| crystal | theory | remark | 0 K thermochemical threshold energy [eV] |
|---|---|---|---|
| the gas-phase ion-pair formation e⁻ + YBr → Y⁺ + Br⁻ + e⁻ | PBE0-D3(BJ)//ωB97X-D3(BJ) | not checked against measurements; a ground state's spin is unsure | 7.44 |
| dissociative attachment process e + AlFI → I⁻ + AlF in the gas phase | ωB97M-V//ωB97X-D3(BJ) | not checked against measurements | -1.71 |